{"formula": "Ti4MoN5", "sg": "C2/m", "case": "C substituting for N (next to 2 Mo and 4 Ti), 1 in 15", "xc": "DFT (PBEsol)", "substitution energy [eV]": 1.36}
{"formula": "cubic SrTiO3", "sg": "Pm-3m", "case": "V substituting for Ti, 25% V", "xc": "DFT (PBE)", "net spin moment of the cell [μB]": 1, "largest spin moment on one atom [μB]": 0.720}
{"formula": "GaIn₂P₃", "sg": "Imm2", "xc": "HSE06@PBE", "calculated band gap [eV]": 1.55}
{"formula": "ScYSi₂O₇", "sg": "C2", "case": "Ga_Si, 1 out of 6", "xc": "DFT (PBEsol)", "substitution energy [eV]": 5.71}
{"formula": "tetragonal ZrO₂(100) slab", "case": "d_slab = 5.4 Å", "experiment": "ZrO2 (phase not stated): electron affinity = 2.5 eV", "xc": "DFT (PBEsol)", "electron affinity [eV]": 2.32}
{"formula": "Cu₅Lu", "sg": "F-43m", "case": "neutral V_Cu (16-fold site), 24-site supercell, μ_Cu at the Cu-rich limit", "xc": "DFT (PBE)", "formation energy [eV]": 1.15}
{"formula": "InAu₃(100) slab", "sg": "Pmmn", "case": "d_slab = 4.7 Å", "xc": "DFT (PBE)", "work function [eV]": 4.56}
{"formula": "ordered Sc₀.₅Ga₀.₅N", "sg": "P-4m2", "case": "O_N, 12.5% O doping", "xc": "DFT (PBEsol)", "lattice constant a [Å]": 3.334, "lattice constant c [Å]": 4.659, "mean distance from the doped site to its 4 nearest neighbours [Å]": 2.100, "change in volume per atom [%]": 1.127}